Calculated properties

According to r²SCAN+rVV10, cubic Mn3Pb (space group Pm-3m) (remark: not the ground state) has a formation energy of 0.2 eV per atom. According to DFT-PBEsol, TiV3Mo8 (space group P-4m2) has a formation energy of 0.3 eV per atom. At the SevenNet-l3i5+D3(BJ) (machine-learned potential) level, LaTaN2O (space group P4mm) shows a formation energy of -2.0 eV per atom. At the DFT-PBEsol level, rhombohedral Au2InSn4 (space group R-3m) shows a formation energy of -0.1 eV per atom. At the TM level, tetragonal Ag4Y3SbO4S4 (space group I4mm) (remark: doubtful: it includes the strain energy of another functional's geometry) shows a formation energy of -1.7 eV per atom. According to OFR2, CsNa2P (space group Fm-3m) has a formation energy of -0.2 eV per atom. At the DFT-PBEsol level, tetragonal In2GaAlS4 (space group I-4) shows a formation energy of -0.6 eV per atom. According to DFT-r2SCAN, Mg2SiGeP2As2 (space group C2) (C2 order with 50% unlike pairs) has a formation energy of -0.4 eV per atom. At the DFT-r2SCAN level, rhombohedral TaCo (space group R-3m) shows a formation energy of 0.3 eV per atom. According to DFT-PBEsol, pyrochlore Lu2Pt2O7 has a formation energy of -2.1 eV per atom. According to DFT-r2SCAN, orthorhombic NbWTa2Te8 (space group Pmm2) (remark: doubtful: it includes the strain energy of another functional's geometry) has a formation energy of -0.3 eV per atom. According to DFT-r2SCAN, tetragonal calcium gallium sulfide (space group I422) has a formation energy of -1.3 eV per atom. At the r²SCAN+rVV10 level, monoclinic MnCoPtAu6 (space group Cm) (remark: doubtful: it includes the strain energy of another functional's geometry) shows a formation energy of -0.1 eV per atom. At the DFT-PBEsol level, orthorhombic Zn2Cd3SSe4 (space group Imm2) shows a formation energy of -0.6 eV per atom. According to DFT (LDA), Ag6CdGa (space group P4/mmm) has a formation energy of 0.0 eV per atom. At the DFT-r2SCAN level, WO3 (space group R-3c) shows a formation energy of -2.3 eV per atom. Measurements on WO3 (P21/c) find a formation enthalpy of -201.45 kcal/mol, or -2.1839 eV/atom (298 K, yellow form). At the PET-OMat-S+D3(BJ) (machine-learned potential) level, trigonal Sn4TiS4Se6 (space group P3m1) shows a formation energy of -0.6 eV per atom. At the optB86b-vdW level, tetragonal TiNb2Si2 (space group P4/mbm) (remark: doubtful: it includes the strain energy of another functional's geometry) shows a formation energy of -0.8 eV per atom. At the DFT-PBEsol level, ScLiHfSe4 (space group Imma) shows a formation energy of -1.5 eV per atom. According to DFT-PBEsol, tetragonal FeCo3 (space group P4/mmm) has a formation energy of 0.0 eV per atom. According to MACE-MPA-0 (machine-learned potential), tetragonal Ru5Mn3 (space group I4/mmm) (remark: not the ground state) has a formation energy of 0.1 eV per atom. According to DFT (LDA), Nb4Cu3Rh (space group Pmmm) (remark: doubtful: it includes the strain energy of another functional's geometry) has a formation energy of 0.0 eV per atom. At the DFT-r2SCAN level, BeLi2F4 (space group I-42m) shows a formation energy of -3.3 eV per atom. When BeLi2F4 (hexagonal, R-3) is measured, the formation enthalpy is -2272.7 kJ/mol (298 K). According to SCAN+rVV10, Sr2TiRuO6 (space group Fm-3m) has a formation energy of -2.9 eV per atom.